Calculated properties

We ran PET-MAD-S 1.6 (machine-learned potential) on tetragonal Sc2Au2CdCu (I4/mmm, #139) and found that its lowest zone-center optical phonon frequency (negative if imaginary) is 32.35 cm⁻¹. When orthorhombic TlPSSe2 (Immm, #71) is calculated with B3PW91, the lowest zone-center optical phonon frequency (negative if imaginary) is 14.23 cm⁻¹. We ran PET-OMat-S (machine-learned potential) on cubic Ce3YO (Pm-3m, #221) (under 0.5 GPa) and found that its lowest zone-center optical phonon frequency (negative if imaginary) is 98.83 cm⁻¹. When tetragonal HfAl2Si (I4/mmm, #139) is calculated with hybrid DFT (HSE06), the lowest zone-center optical phonon frequency (negative if imaginary) is 132.6 cm⁻¹. We ran rVV10 on monoclinic sodium metaborate (C2/c, #15) (using the AgBO2 cell parameters) and found that its lowest zone-center optical phonon frequency (negative if imaginary) is 48.88 cm⁻¹. When tetragonal K2AgSbO4 (I-4, #82) is calculated with DFT-PBEsol, the lowest zone-center optical phonon frequency (negative if imaginary) is -44.54 cm⁻¹. When B1 scandium nitride (uniaxial ε_[111] = +4.5%, ε_⊥ = 0) is calculated with DFT (r2SCAN), the lowest zone-center optical phonon frequency (negative if imaginary) is 253.1 cm⁻¹. We ran DFT (r2SCAN) on monoclinic Pb3SnS4 (C2/m, #12) and found that its lowest zone-center optical phonon frequency (negative if imaginary) is -48.44 cm⁻¹. When chalcopyrite ZnSnAs2 (I-42d) (-2.4% uniaxial strain along [001]) is calculated with PET-OMat-S+D3(BJ) (machine-learned potential), the lowest zone-center optical phonon frequency (negative if imaginary) is 49.99 cm⁻¹. When trigonal barium disilicide (P-3m1, #164) (-2.4% [0001] uniaxial strain) is calculated with PET-OMat-S (machine-learned potential), the lowest zone-center optical phonon frequency (negative if imaginary) is 74.09 cm⁻¹. When hexagonal Mo2CuC (P6_3/mmc, #194) is calculated with DFT-PBEsol, the lowest zone-center optical phonon frequency (negative if imaginary) is 62.14 cm⁻¹. We ran HISS on KIrTe2 (P-3m1) and found that its lowest zone-center optical phonon frequency (negative if imaginary) is 90.31 cm⁻¹.